Calculated properties

formula	symmetry	system	method	remark	result	lab value
pristine C54 TiSi<sub>2</sub>(001)	-	N atom (bonded to 2 C and Si; one of 3 alike) of intact adsorbed SiH(NMe2)3, 0.64 nm⁻² coverage	r²SCAN+rVV10	the thin slab distorts; the surface is metastable, as it has a lower form	bond length d(N-C) 1.45 angstrom; bond length d(N-Si) 1.70 angstrom; height h above the top non-H atom of the adsorbate-free slab 3.6 angstrom	-
CH<sub>3</sub>O adsorbed on CH<sub>3</sub>-precovered Ru(0001) with 5.9 CH<sub>3</sub> per nm²	-	A = 1.02 nm²	optB88-vdW//rev-vdW-DF2	the same calculation in rev-vdW-DF2 missed its lab check on clean surfaces	formation energy (gas-phase references: CH<sub>4</sub>, H<sub>2</sub>O, H<sub>2</sub>) 0.48 eV; weakening of adsorption relative to the clean surface (positive if weaker) 0.20 eV	-
wurtzite GaN	P63mc	Mn on Ga's site next to Sn on Ga's site, charge 0, spin 5/2, about C1 symmetry, nucleus: Mn with 4 N at 2.05 to 2.09 Å, part of the defect and with the most spin	HSE06	-	N↑ − N↓ in the atom's Voronoi cell 4.559 electrons; PAW-sphere s spin population of the atom 0.028 electrons; atomic p spin population ρ<sub>p</sub> (PAW sphere) 0.072 electrons; d contribution to the site's PAW-sphere spin magnetisation 4.294 electrons	-
F on O's site in amorphous InGaZnO4 of low density (4.75 g/cm³)	-	at an O site originally bonded to Ga at 1.88 Å, Zn at 2.01 Å, In at 2.26 Å, In at 2.45 Å, Fermi level at the conduction band minimum, against ½F2 and ½O2	HSE06	a learned potential made the glass; not checked against measurements; one site in one model; includes a lasting rearrangement of the glass	formation energy at charge +1 -0.93 eV	-
clean MgO(100) after replacing O with 2 F at 8.5 nm⁻²	-	recoil ejection of MgF from the surface, kick along the outward normal to the group MgF as a whole with ligands that it shared with its neighbours, which has 3 Mg-F, 1 Mg-O and 1 F-Mg bonds to the surface and whose Mg is outermost, 1.41 nm² cell at 0 K	r2SCAN	not checked against measurements	energy cost of removing a neutral MgF group with both fragment and surface held rigid 10.10 eV	-
adsorbate-free rutile-type SnO<sub>2</sub>(110)	-	reaction Sn(SCH3)2* + CH3SH(g) → Sn(SCH3)3* + H* (on O) at a top Sn atom (originally bonded to 5 O), cell area 1.29 nm²	rev-vdW-DF2//r²SCAN+rVV10	not checked against measurements; a state may be metastable; sensitive to the slab's thickness	reaction energy of ligand uptake -0.77 eV	-
amorphous GaZnO_x (Ga/Zn = 1/2)	-	O atom (bonded to 1 Ga and 3 Zn; 2.73 Å from the defect) at an O vacancy holding one H (charge +1; as H on metal; the missing O was bonded to 1 Ga and 3 Zn; nearest metals Ga at 1.9 Å, Zn at 2.0 Å, Zn at 2.5 Å, Zn at 2.6 Å and Zn at 3.5 Å)	HSE06 on r²SCAN geometries	such values missed their lab check; a learned potential made the glass	¹⁷O quadrupole coupling C_Q (eQV_zz/h) 3.37 MHz	-
gaseous Sn(hmds)	-	name: (bis(trimethylsilyl)amido)tin	G0W0@ωB97X-D3(BJ)//ωB97X-D3(BJ)	not checked against measurements	IE of occupied level 1, numbered from the top with degenerate levels merged 6.2 eV; IE of occupied level 2, numbered from the top with degenerate levels merged 9.1 eV; IE of occupied level 3, numbered from the top with degenerate levels merged 9.4 eV; IE of occupied level 4, numbered from the top with degenerate levels merged 9.7 eV; IE of occupied level 5, numbered from the top with degenerate levels merged 10.7 eV; IE of occupied level 6, numbered from the top with degenerate levels merged 11.1 eV	-
amorphous GaZnO_x (Ga/Zn = 1/5)	-	O atom (bonded to 4 Zn; 3.87 Å from the defect) at an O vacancy holding two H (charge +2; as one H on metal and a hydroxyl; the missing O was bonded to 4 Zn; nearest metals Zn at 1.9 Å, Zn at 2.0 Å, Zn at 2.4 Å, Zn at 2.7 Å and Zn at 3.5 Å)	r2SCAN	not checked against measurements; a learned potential made the glass; without the cell's charged background, about 0.2 eV higher per unit of positive charge; with the core hole its sign may differ	initial-state chemical shift of the O 1s binding energy from its mean in the defect-free film 0.36 eV; change in the atom's initial-state O 1s binding energy on introducing the defect 0.45 eV	-
α-quartz SiO<sub>2</sub>(0001) surface with a coverage of 9.7 F per nm²	-	etch step (*O)SiF3 + Cl(g) → *O• + SiClF3(g) (Cl• breaking the last Si-O back bond, from the Si side; once the site has reacted with 1 HF), cell area 1.44 nm²	RPBE//r²SCAN+rVV10	not checked against measurements; without the halogen atom's spin-orbit coupling	adsorption energy of the reactant in the initial state, negative when bound 0.09 eV; ΔE<sub>rxn</sub> (separated reactants → separated products) 0.45 eV; reaction energy before product desorption, relative to the separated reactants 0.70 eV	-
Al<sub>2</sub>O<sub>3</sub>(0001) (α phase, hydroxylated, terminal OH: 5.1 nm⁻², bridging OH: 5.1 nm⁻²)	-	N atom (bonded to 2 C, and to Al of the surface) of intact adsorbed pyridine, 0.73 nm⁻² coverage	PBEsol ΔSCF on r²SCAN+rVV10 geometries	a bond of the surface opens	BE(N 1s) relative to E<sub>vac</sub> of the surface prior to adsorption (single-line experimental calibration) 406.22 eV	-
Al(2,4-pentanedionato)(CH<sub>3</sub>)<sub>2</sub> adsorbed on the (100) face of Rh	-	acac: acetylacetonate	optB88-vdW//rev-vdW-DF2	the same calculation in rev-vdW-DF2 missed its lab check on binding energies	Gibbs adsorption energy within the harmonic approximation at 200 °C and 10 Pa -0.85 eV; Gibbs adsorption energy within the harmonic approximation at 300 °C and 10 Pa -0.51 eV; Gibbs adsorption energy within the harmonic approximation at 400 °C and 10 Pa -0.18 eV	-
boron nitride	-	primary B recoil, hexagonal BN structure, bonded to 3 N, 192-atom cell at 0 K, at r2SCAN+rVV10's lattice, kicked about 3° off [11-20], 33° from pointing at a bonded neighbour, on a line that passes 0.1 Å from the B atom 2.5 Å ahead, one trajectory after a recoil of 81 eV	r2SCAN	not checked against measurements	excess potential energy ΔE<sub>pot</sub> over the pristine lattice at the trajectory's highest-energy snapshot 56.74 eV	-
V_O near the a-HfO<sub>2</sub>/1L-WS<sub>2</sub> interface	-	at a depth of 3.0 Å in amorphous HfO<sub>2</sub> from interface 2, 4-fold coordinated by Hf	HSE06+D3(BJ)	one site in one model; a nearby site is lower; a lower state of another sort isn't counted; a lower structure may be missing; this method missed its lab check	U_eff (q = +1) 0.13 eV	-
amorphous oxide with a metal composition of In:Ga:Zn = 3:2:1	-	O atom (bonded to 1 Ga and 2 Zn; 3.80 Å from the defect) at an O vacancy holding two H (charge +2; as one H on metal and a hydroxyl; the missing O was bonded to 2 In and 1 Ga; nearest metals In at 2.0 Å, In at 2.1 Å, Ga at 2.8 Å, Ga at 3.0 Å and Ga at 3.4 Å)	LAK on r²SCAN geometries	such values missed their lab check; a learned potential made the glass	¹⁷O quadrupole coupling C_Q (eQV_zz/h) 5.00 MHz	-
Hf<sub>0.5</sub>Zr<sub>0.5</sub>O<sub>2</sub>, tetragonal, S.G. P42/nmc, cation sites 6.25% Si and 6.25% Ce	-	zero stress, one Hf<sub>14</sub>Zr<sub>14</sub>Si<sub>2</sub>Ce<sub>2</sub>O<sub>64</sub> special quasirandom structure (SQS)	HSE06	not checked against measurements; the tetragonal cell is distorted, and is tetragonal only on average	pseudocubic short-axis length 5.061 angstrom; intermediate pseudocubic lattice parameter 5.085 angstrom; long-axis lattice parameter of the pseudocubic cell 5.268 angstrom	-
solid Fe(C6H6O)(CO)3 (C6H6O has SMILES C=c1ccoc1=C)	-	4 formula units per primitive cell of the P2/c molecular crystal	r²SCAN+rVV10//rev-vdW-DF2	the same calculation in rev-vdW-DF2 missed its lab check on differences between like compounds	static sublimation energy without vibrational contributions 86.5 kJ mol⁻¹; molar enthalpy of sublimation at T = 298 K 81.1 kJ mol⁻¹	-
H:3C-SiC(001) (2×1 reconstruction)	-	reaction NH3(g) + H* → NH2* + H2(g) (exchange with a surface group; the two bonds swap partners) at a surface Si atom, surface supercell of 1.52 nm²	HSE06-D3(BJ)//r²SCAN+rVV10	not checked against measurements	E<sub>a</sub> (relative to the adsorbed state) 1.48 eV; E<sub>TS</sub> relative to separated reactants 1.24 eV; reverse activation energy from the adsorbed products 1.60 eV; effective energy barrier including the desorption step (largest climb from any state to any later state) 1.48 eV	-
β-Si<sub>3</sub>N<sub>4</sub>(0001) slab capped with 6.0 NH<sub>2</sub>/nm² and 6.0 NH/nm²	-	etch step (*N)2(*NH)Zr(NH2) + HF(g) + H2O(g) → (*N)2(*NH)ZrF + H2O(g) + NH3(g) (HF replacing NH2, with H2O as the proton's relay; Zr in place of the reacting Si atom; the site also has a dative bond to *NH), in-plane cell area of 1.50 nm²	HSE06-D3(BJ)//r²SCAN+rVV10 with a ωB97M-V cluster correction	not checked against measurements; a proton is already shared or passed in the adsorbed state	coadsorption energy E<sub>coads</sub> of both reactant molecules (negative = bound) -1.26 eV	-
adsorption structure of SiF<sub>4</sub> on bare, non-hydroxylated β-Ga<sub>2</sub>O<sub>3</sub>(010)	-	non-dissociative adsorption, θ = 0.73 nm⁻²	r²SCAN+rVV10	the surface is metastable, as it has a lower form; at best metastable, as a reacted form is lower in r2SCAN+rVV10	shortest bond length between an F atom of the adsorbate and an Ga atom of the surface 1.96 angstrom; shortest bond length between an Si atom of the adsorbate and an O atom of the surface 1.85 angstrom; largest change in Si-F bond length on adsorption 0.208 angstrom	-
cubic niobium carbide	Fm-3m, no. 225	-	PBEsol	-	unit cell dimension a 4.451 angstrom	a = 4.461 Å (γ, fcc (rock-salt))
substitutional F on the O site in amorphous Ga-Zn-O (Ga:Zn = 5:1)	-	q = +1, Ga–F–Ga bridging fluoride, bond lengths 1.86 and 1.99 Å	r2SCAN	a learned potential made the glass; it settled at another place or with other bonds	highest defect-mode frequency in the harmonic, fixed-host approximation 512 1/cm; Bader charge q<sub>Bader</sub> of that F -0.79 e	-
reaction Ir(C2H4)2(Cp)* → Ir(C2H4)(Cp)* + C2H4* on Si-terminated IrSi(011) (axes b < a < c)	-	-	RPBE//rev-vdW-DF2	the saddle has no imaginary mode on a rigid slab; the reactant is unbound in this method, so this means little	activation energy (E<sub>a</sub>) relative to the adsorbed reactant state 0.45 eV	-
bare rutile TiO2(110)	-	reaction SiH3(NiPr2) → SiH3* + NiPr2* (dissociative adsorption), 1.15 nm² cell	rev-vdW-DF2//r²SCAN+rVV10	not checked against measurements; sensitive to the slab's thickness	ΔE<sub>ads</sub> before reaction (negative if bound) -0.88 eV; reaction energy with the separated reactants as the zero of energy, to the product -1.40 eV; reaction energy at the most stable site found, from separated reactants to product -1.59 eV	-
ligand redistribution Ti(CH<sub>3</sub>)Br<sub>3</sub>(g) + Al(CH<sub>3</sub>)<sub>3</sub>(g) → Ti(CH<sub>3</sub>)<sub>2</sub>Br<sub>2</sub>(g) + Al(CH<sub>3</sub>)<sub>2</sub>Br(g)	-	-	r²SCAN-D4//ωB97X-D3(BJ)	not checked against measurements; a lower saddle may exist	ΔH<sub>TS</sub> (298 K, singlet, step 2 of 2, vs. separated reactants) 6.6 kJ mol⁻¹	-
gaseous Se(OMe)	-	name: methoxoselenium	binary-encounter-Bethe (BEB) theory on G0W0 levels//ωB97X-D3(BJ)	not checked against measurements	total electron-impact ionization cross section at 70 eV 8.99 Å²; total electron-impact ionization cross section at 100 eV 8.67 Å²; total electron-impact ionization cross section at 200 eV 6.81 Å²; total electron-impact ionization cross section at 500 eV 3.97 Å²; total electron-impact ionization cross section at 1000 eV 2.40 Å²	-
gaseous SiF(OH)	-	name: fluoro(hydroxo)silicon	binary-encounter-Bethe (BEB) theory on G0W0 levels//ωB97X-D3(BJ)	not checked against measurements	total electron-impact ionization cross section at 12 eV 0.195 Å²; total electron-impact ionization cross section at 15 eV 0.688 Å²; total electron-impact ionization cross section at 20 eV 1.83 Å²; total electron-impact ionization cross section at 30 eV 3.70 Å²; total electron-impact ionization cross section at 50 eV 5.39 Å²; total electron-impact ionization cross section at 70 eV 5.91 Å²	-
single Sc atom on unsupported 1H-phase WS<sub>2</sub> monolayer with a W vacancy and three of the S atoms bonded to it also missing, cut from the upper face	-	adsorption from the upper side, relaxed	r²SCAN+rVV10	-	Bader effective charge of Sc, positive for electron loss 1.57 e; μ_Sc (Hirshfeld) 0.13 μB; total spin magnetic moment 1 μB; minimum Sc–S distance 2.42 angstrom; minimum Sc–W distance 2.88 angstrom	-
B4 zinc oxide	-	gold at the zinc position, spin magnetic moments of 1 and 0 μB in charge states +2 and +1, respectively	r2SCAN	one charge would lose its carrier to a band; depends on the cell's size; from an extrapolated curve; such barriers missed their lab check, and real ones can be far lower	ΔE<sub>b</sub> for electron capture, q = +2 (classical, from potential energy curves along the configuration coordinate) 0.90 eV; Marcus electron-capture barrier, q = +2 1.67 eV; Marcus barrier for hole capture in charge state +1 0.42 eV	-
hydroxylated monoclinic HfO2(-111), with 2.3 terminal OH and 2.3 bridging OH per nm²	-	band of the bend of OH bonded to two Hf (the higher in wavenumber of 2 such; one mode per cell) at the reacting site after the step O-H* + ZrCl4 → O-ZrCl3* + HCl, 1.3 nm² cell	r²SCAN+rVV10	such values missed their lab check in r2SCAN+rVV10; the product may have lower forms	harmonic vibrational frequency 1088 1/cm; harmonic frequency of the deuterated isotopologue (D replacing H) 788 1/cm	-
diffusion of the pair of substitutional Si and a vacancy on Al sites along the coincidence interface of Al3Sc(111) with O-terminated α-quartz SiO2(0001)	-	domain-matched at 3:4 surface unit cells, 30° twist, SiO<sub>2</sub> carrying strains of 1.7% and 1.7%	RPBE	the same calculation in r2SCAN missed its lab check; an idealized interface; a lower structure may exist	defect segregation energy with respect to bulk Al<sub>3</sub>Sc (negative = bound) -2.12 eV	-
amorphous oxide with a metal composition of In:Ga:Zn = 4:1:1	-	O atom (bonded to 3 In and 1 Zn; 3.18 Å from the defect) at interstitial H (charge -1; as a hydroxyl; nearest metals In at 2.6 Å, In at 2.7 Å, In at 2.7 Å, In at 3.0 Å and In at 3.1 Å)	r2SCAN	such values missed their lab check; a learned potential made the glass; it may ionize in a larger cell; metals trap two of the electrons, and in HSE06 such forms are almost never as stable as charge +1	¹⁷O quadrupole coupling C_Q (eQV_zz/h) 2.43 MHz; asymmetry η<sub>Q</sub> of the quadrupole coupling tensor 0.44	-